Computed values

crystal  space group  system  functional  remark  ΔE_sub [eV]
GeSi5N8  I-4  Ga substituting for Si (site 2 of 2), 1 in 10  PBE+D3(BJ)  doubtful: it includes the strain energy of another functional's geometry  2.8
rhombohedral Ga1 In3 P3 Sb1  R3m  tin dopant on a gallium site (Sn_Ga), 1 in every 4 substituted  DFT-LDA  -  1.0
PdNiGeSi  Pmc21  Pt substituting for Ni, 1 in 8  DFT (PBEsol)  -  -0.2
orthorhombic ordered Mg0.875Zn0.125S  Cmmm  silver dopant on a magnesium site (Ag_Mg) (site 1 of 4), 1 in every 21 substituted  r2SCAN+rVV10  doubtful: it includes the strain energy of another functional's geometry  4.1
hexagonal Al2 Bi2 Cl8 Cu2 S3  P63/m  lead dopant on a bismuth site (Pb_Bi), 1 in every 4 substituted  PET-OMat-S (machine-learned potential)  doubtful: it includes the strain energy of another functional's geometry  -0.4
Bi2Sb2S3Te3  -  Pb substituting for Sb (site 1 of 2) in a sheet, 1 in 4  DFT (PBE)  -  0.1
monoclinic Hf1 O8 Ti2 Zr1  P2  niobium dopant on a titanium site (Nb_Ti) (site 2 of 2), 1 in every 4 substituted  PET-OMat-S+D3(BJ) (machine-learned potential)  -  2.0
α-trisilicon tetranitride  -  carbon dopant on a nitrogen site (C_N) (site 4 of 4), 1 in every 16 substituted  PBE+D3  doubtful: it includes the strain energy of another functional's geometry  3.8
trigonal ordered MoSe0.25Te1.75  P3m1  indium dopant on a molybdenum site (In_Mo) (site 4 of 4), 1 in every 12 substituted  WC  doubtful: it includes the strain energy of another functional's geometry  2.8
monoclinic Al1 In5 P6  Pm  sulfur dopant on a phosphorus site (S_P) (site 3 of 6), 1 in every 12 substituted  PBE+D4  doubtful: it includes the strain energy of another functional's geometry  -0.1
Hf2Zr2N3  R3m  C substituting for N (next to 6 Hf), 1 in 12  DFT (PBE)  doubtful: it includes the strain energy of another functional's geometry  1.5
orthorhombic Al2 As1 In5 P6  Imm2  mercury dopant on an aluminum site (Hg_Al) (next to 4 P), 1 in every 4 substituted  WC  doubtful: it includes the strain energy of another functional's geometry  1.5
alpha-LiSiNO  -  silver dopant on a lithium site (Ag_Li), 1 in every 8 substituted  DFT (PBEsol)  -  3.8
trigonal C5 Si4 Ta1  P3m1  nitrogen dopant on a carbon site (N_C) (site 3 of 5), 1 in every 20 substituted  DFT (r2SCAN)  -  -1.6
BAl₃As₄  #38  zinc substituting for boron, 1 out of 4  DFT (PBEsol)  -  -1.4
trigonal Cl3 K2 Na1  P-3m1  sulfur dopant on a chlorine site (S_Cl) (next to 6 K), 1 in every 12 substituted  SevenNet-l3i5 (machine-learned potential)  -  3.2
hexagonal Hf5 Zr1  P-6m2  scandium dopant on a hafnium site (Sc_Hf) (site 2 of 3), 1 in every 20 substituted  DFT (PBE)  doubtful: it includes the strain energy of another functional's geometry  -0.2
monoclinic C2 Hf5 N4 V1  Cm  zirconium dopant on a hafnium site (Zr_Hf) (site 3 of 5), 1 in every 15 substituted  DFT (r2SCAN)  doubtful: it includes the strain energy of another functional's geometry  0.3
monoclinic Al1 B5 N6  Cm  carbon dopant on a nitrogen site (C_N) (site 3 of 6), 1 in every 24 substituted  PBE+D3(BJ)  doubtful: it includes the strain energy of another functional's geometry  4.0
kyanite (Al2SiO5)  P-1  germanium dopant on a silicon site (Ge_Si) (site 2 of 2), 1 in every 4 substituted  DFT (PBE)  doubtful: it includes the strain energy of another functional's geometry  3.3
rhombohedral In1 O3 Sc1  R32  mercury dopant on an indium site (Hg_In), 1 in every 8 substituted  MACE-MPA-0 (machine-learned potential)  -  3.9
cubic ordered Sn0.125Si0.875  P-43m  gallium dopant on a silicon site (Ga_Si) (next to 3 Si and 1 Sn), 1 in every 28 substituted  DFT (r2SCAN)  doubtful: it includes the strain energy of another functional's geometry  0.3
A15 Ti3Ir  -  mercury dopant on an iridium site (Hg_Ir), 1 in every 8 substituted  MACE-MPA-0 (machine-learned potential)  -  1.9
Sn7Si  P-43m  C substituting for Si, 1 in 4  PBEsol+D3(BJ)  doubtful: it includes the strain energy of another functional's geometry  2.5
vacancy-ordered double perovskite dipotassium hexabromoplatinate  -  selenium dopant on a bromine site (Se_Br), 1 in every 24 substituted  DFT (PBE)  doubtful: it includes the strain energy of another functional's geometry  1.8
hexagonal Pd5 Sr1  P6/mmm  barium dopant on a strontium site (Ba_Sr), 1 in every 6 substituted  DFT (r2SCAN)  -  0.1
tetragonal Ba3 O9 Sn2 Zr1  P4/mmm  hydrogen dopant on an oxygen site (H_O) (site 1 of 4), 1 in every 18 substituted  MACE-MPA-0 (machine-learned potential)  -  3.4
orthorhombic ordered Hf0.75Ti0.25N  Pmmm  niobium dopant on a hafnium site (Nb_Hf) (site 1 of 2), 1 in every 12 substituted  MACE-MPA-0 (machine-learned potential)  -  1.5
Si4C3Ge  P-4m2  B substituting for C (site 2 of 2), 1 in 12  DFT (PBEsol)  -  0.1
trigonal Ba1 Cd2 P2  P-3m1  sulfur dopant on a phosphorus site (S_P), 1 in every 12 substituted  DFT-LDA  doubtful: it includes the strain energy of another functional's geometry  -0.6
monoclinic As1 K2 Mg2 Sb1  C2/c  tellurium dopant on an arsenic site (Te_As), 1 in every 4 substituted  MACE-MPA-0 (machine-learned potential)  -  -0.5
orthorhombic AgCuS (copper silver sulfide)  Cmcm  cadmium dopant on a copper site (Cd_Cu), 1 in every 8 substituted  DFT-LDA  doubtful: it includes the strain energy of another functional's geometry  1.0